{"formula": "Hf4C2SbP", "sg": "P-6m2", "xc": "PET-OMat-S (machine-learned potential)", "lowest zone-center optical phonon frequency (negative if imaginary) [cm⁻¹]": 67.48}
{"formula": "BeCdSi2As4", "sg": "I-4", "case": "uniaxial ε_[001] = -2.25%, ε_⊥ = 0", "xc": "HSE06", "lowest zone-center optical phonon frequency (negative if imaginary) [cm⁻¹]": 77.08}
{"formula": "RbSbTe2", "sg": "R-3m", "xc": "PET-OMat-S (machine-learned potential)", "E_form [eV atom⁻¹]": -0.52}
{"formula": "WMoRu5Ir", "sg": "Amm2", "xc": "PBEsol", "θ_D from the mean sound velocity [K]": 509.3}
{"formula": "Sn3Si7", "sg": "I-4m2", "case": "in the Ge3Si7 lattice", "xc": "HSE06", "calculated VBM–CBM gap [eV]": 0.00}
{"formula": "Mo2VSi6", "sg": "C222", "xc": "r²SCAN", "resistivity ρ at 300 K [μΩ cm]": 36.9}
{"formula": "ScHf2N", "sg": "Cmmm", "xc": "PBEsol", "resistivity ρ at 300 K [μΩ cm]": 23.6}
{"formula": "BaAu2SnO2Se2", "sg": "C2", "xc": "HSE06", "lowest zone-center optical phonon frequency (negative if imaginary) [cm⁻¹]": 29.58}
{"formula": "Ti4RuPd", "sg": "P4/mmm", "case": "biaxially strained by -3% in the (001) plane, cell otherwise fixed", "xc": "HSE06", "remark": "doubtful: the average over energy may be far from the value at the Fermi level itself, and can even change the other way", "density of states within about 0.2 eV of the Fermi energy [states/eV per atom]": 0.503}
{"formula": "ZnHfN2", "sg": "I-42d", "case": "+2.4% biaxial strain in the (001) plane", "xc": "PBEsol", "remark": "without LO-TO splitting", "ω_max(Γ) [cm⁻¹]": 726}
{"formula": "InGaAl2N4", "sg": "I-42m", "case": "ε_biax = -2.4% in the (001) plane", "xc": "PET-OMat-S (machine-learned potential)", "energy relative to the unstrained structure [meV per atom]": 10.69, "mean in-plane stress σ_∥ (positive = tensile) [GPa]": -6.082}
{"formula": "hexagonal lanthanum(III) oxide", "case": "uniaxial strain ∥ [11-20]: +3%", "xc": "PBEsol", "calculated minimum direct energy gap [eV]": 3.871, "experiment": "La2O3 (C-form, Ia-3): optical gap = 5.6 eV (film, onset of strong absorption, UV absorption edge)"}
{"formula": "Y4Si2N", "sg": "I4/mmm", "xc": "PET-OMAD-S (machine-learned potential)", "E_form [eV atom⁻¹]": -1.02}
{"formula": "CaScS2", "sg": "P4/mmm", "xc": "PBEsol", "lowest zone-center optical phonon frequency (negative if imaginary) [cm⁻¹]": 132.9, "ab-plane electron-phonon resistivity at 300 K [μΩ cm]": 35.24, "c-axis resistivity due to electron-phonon scattering at 300 K [μΩ cm]": 21.45, "electron-phonon coupling strength λ": 0.473, "electron mean free path at 300 K [nm]": 6.080}
{"formula": "Zr2AuAg", "sg": "P4mm", "xc": "PBEsol", "elastic stiffness c13 [GPa]": 107.0, "elastic stiffness c33 [GPa]": 189.8, "elastic stiffness c44 [GPa]": 80.65, "ħω_p (directional average) [eV]": 4.421, "in-plane Drude plasma frequency [eV]": 4.529, "intraband plasma frequency ω_p (E ∥ c) [eV]": 4.195}
{"formula": "BaPtCdSn2", "sg": "Imm2", "xc": "MACE-MPA-0 (machine-learned potential)", "Voigt–Reuss–Hill shear modulus [GPa]": 18.87, "E_VRH [GPa]": 50.01, "Poisson's ratio (Hill)": 0.326, "aggregate compressional wave velocity V_P [km/s]": 2.982, "isotropic aggregate V_S [km/s]": 1.517, "θ_D from the mean sound velocity [K]": 167.4}
{"formula": "BaZn2P2", "sg": "P-3m1", "xc": "LDA", "remark": "doubtful: the gap is so narrow that the bands may be inverted", "hole effective mass m_h* harmonically averaged over directions [m0]": 0.203}
{"formula": "La3GaO", "sg": "Pm-3m", "xc": "PET-OMAD-S (machine-learned potential)", "remark": "without LO-TO splitting", "ω_max(Γ) [cm⁻¹]": 322}
{"formula": "Be2Zn3Se4Te", "sg": "R3m", "case": "ε_biax = -1% in the (11-20) plane", "xc": "HSE06", "remark": "without LO-TO splitting", "ω_max(Γ) [cm⁻¹]": 555}
{"formula": "In2AlP2N", "sg": "Cm", "xc": "PBE0", "calculated VBM–CBM gap [eV]": 1.55}
{"formula": "hcp elemental cadmium", "case": "at a pressure of 1.5 GPa", "xc": "r²SCAN", "remark": "doubtful: two programs disagree under PBEsol; without LO-TO splitting", "ω_max(Γ) [cm⁻¹]": 94}
{"formula": "Cd5MgS5Se", "sg": "P3m1", "xc": "PET-MAD-S 1.6 (machine-learned potential)", "volume per atom [Å3/atom]": 25.5}
{"formula": "Rb2SCl6", "sg": "Fm-3m", "xc": "r²SCAN", "calculated minimum direct energy gap [eV]": 2.527}
{"formula": "WMoPt2Al4", "sg": "Pmmm", "xc": "vdW-DF2", "volume per atom [Å3/atom]": 16.2}